Computed values

At the r2SCAN meta-GGA level, Ba2AuSb (R-3m, No. 166) (remark: without LO-TO splitting) shows a highest-frequency Γ mode without LO–TO splitting of 98 cm^-1. According to PET-OMat-S (machine-learned potential), NiAu2CuSn2 (Immm, No. 71) (uniaxial [001] strain of +2.25%) (remark: without LO-TO splitting) has a highest-frequency Γ mode without LO–TO splitting of 176 cm^-1. According to DFT-LDA, MoRu2Co (P4/mmm) (on the lattice of TaRu2Co) has a DOS within ~0.2 eV of EF of 0.890 states/eV per atom, a Fermi-surface average of vF of 4.141 10⁵ m/s and a largest on-site spin moment of 0.000 Bohr magnetons. According to GGA-PBEsol, YAu4In (Cmmm, No. 65) has a ρ(300 K) of 20.8 μΩ cm. At the rVV10 level, Ti2Cu3Ga (P4/mmm, No. 123) (remark: doubtful) shows a DOS within ~0.2 eV of EF of 0.775 states/eV per atom. At the r2SCAN-L level, In3GaAs2Sb2 (C2/m) shows a mean atomic volume of 24.8 Å^3/atom. At the r2SCAN meta-GGA level, Sc2ZnSnO6 (R3, No. 146) (uniaxial [0001] strain of -2%) shows a cell length a of 5.331 Å, a cell length c of 13.98 Å, a crystal density of 5.356 g/cm^3, an average distance from each atom to its closest neighbor of 2.034 Å, a minimum first-shell distance around Sn of 2.026 Å and a longest center-to-vertex distance in the Sn coordination polyhedron of 2.129 Å. At the PET-MAD-S 1.6 (machine-learned potential) level, Sr2Ga2Al2Te5S3 (P1, No. 1) shows a mean atomic volume of 30.0 Å^3/atom. According to PET-OMat-S (machine-learned potential), Ti3N (P6322) has a modulus of rigidity (Hill average) of 73.81 GPa, an isotropic Young's modulus in the Voigt–Reuss–Hill (VRH) scheme of 190.8 GPa, an elastic constant C11 of 238.1 GPa, an elastic constant C12 of 120.6 GPa, an elastic constant C13 of 93.48 GPa and an elastic constant C33 of 287.5 GPa. According to MACE-MPA-0 (machine-learned potential), MgLa2HfO6 (R3, No. 146) has a compression modulus of 104 GPa. According to r2SCAN meta-GGA, Cd4Bi (P-3m1, No. 164) has a calculated bandgap energy of 0.00 eV. At the BLYP level, HfZr2Au (P4/mmm, No. 123) shows a DOS within ~0.2 eV of EF of 0.849 states/eV per atom and a Fermi-surface average of vF of 2.647 10⁵ m/s. According to GGA-PBEsol, TaPd (P4/nmm) (+1.5% biaxial strain in the (001) plane) has a mean atomic volume of 16.3 Å^3/atom. At the r2SCAN+D3(BJ) level, SrBi2O4 (C2/m, No. 12) (uniaxial [001] strain of +2%) shows an E_strained − E_unstrained of 0.561 meV atom⁻¹ and a σ_uniaxial (tensile > 0) of 0.468 GPa. At the rVV10 level, Sn3S2Se4 (P3m1, No. 156) shows a mean atomic volume of 25.9 Å^3/atom. According to EAM (force field), ZrPd3 (I4/mmm, No. 139) (remark: without LO-TO splitting) has a highest-frequency Γ mode without LO–TO splitting of 213 cm^-1.